Computed values

| crystal | case | method | remark | result |
|---|---|---|---|---|
| clean TiN(100) surface | reaction RuO4 → RuO3* + O* at a full inhibitor layer of (dimethylamino)dimethyl(octyl)silane (bound by SiMe2(nOct)(NMe2) → SiC12H28N* + ½ H2; 1.1 per nm²), 1.78 nm² cell, gas at 10 Pa | transition-state theory on optB88-vdW//r2SCAN+rVV10 | not checked against measurements; from a constrained structure, not a true saddle; other bonds change too; with estimated vibrations | log10(net TOF / s⁻¹) at 150 °C, without competing reactions 4.3; log10(net TOF / s⁻¹) at 250 °C, without competing reactions 4.3; log10(net TOF / s⁻¹) at 350 °C, without competing reactions 4.2 |
| a-HfO2 with 6.7 F/nm² | bis(ethylcyclopentadienyl)ruthenium adsorbed on a full inhibitor layer of aniline (bound by aniline → aniline*; 3.3 per nm²), less one molecule per cell,, 1.19 nm² cell | transition-state theory on optB88-vdW//r2SCAN+rVV10 | not checked against measurements; one patch of a glass that a learned potential made; the slab has a lower form; with estimated vibrations | Arrhenius Ea for molecular desorption at 250 °C 1.25 eV; 150 °C rate constant for desorption as the intact molecule, as log10(k/s⁻¹) 3.3; 250 °C rate constant for desorption as the intact molecule, as log10(k/s⁻¹) 6.2; 350 °C rate constant for desorption as the intact molecule, as log10(k/s⁻¹) 8.1 |
| bare copper(111) | reaction Ru(EtCp)2 → Ru(EtCp)* + EtCp* (Ru(EtCp)2 = bis(ethylcyclopentadienyl)ruthenium) at a full inhibitor layer of 1,2-ethanedithiol (bound by ethanedithiol → C2H5S2* + ½ H2; 6.1 per nm²), 1.48 nm² cell | rev-vdW-DF2//r2SCAN+rVV10 | not checked against measurements; a surface atom is drawn up, over an unknown barrier; from a constrained structure, not a true saddle | energy of the transition state with respect to the separated reactants 2.35 eV; transition-state energy relative to the adsorbed state 3.00 eV |
| bare tungsten(110) | reaction SiH3(NSi2H6) → SiH3(NSi2H6)* (between the inhibitors) at a full inhibitor layer of aniline (bound by aniline → C6H6N* + ½ H2; 2.7 per nm²), 1.48 nm² cell | optB88-vdW//r2SCAN+rVV10 | not checked against measurements; the inhibitors move aside, over an unknown barrier; the top may be a constrained point on the way into the layer | energy of the transition state with respect to the separated reactants -0.47 eV; transition-state energy relative to the adsorbed state 0.32 eV |
| amorphous SiO2 surface with an OH density of 4.1 nm⁻² | reaction Si(OH)(OtBu)3 → C12H27O4Si* + H* (by O-H scission; Si(OH)(OtBu)3 = tris(tert-butoxy)(hydroxy)silane) at a full inhibitor layer of (dimethylamino)trimethylsilane (bound by SiMe3(NMe2) + H* → SiC3H9* + C2H7N; 2.8 per nm²), less one molecule per cell,, 1.45 nm² cell, gas at 10 Pa | transition-state theory on optB88-vdW//r2SCAN+rVV10 | not checked against measurements; one patch of a glass that a learned potential made; the slab has a lower form; with estimated vibrations | log10(net TOF / s⁻¹) at 150 °C, without competing reactions -8.9; log10(net TOF / s⁻¹) at 250 °C, without competing reactions -7.9; log10(net TOF / s⁻¹) at 350 °C, without competing reactions -7.5 |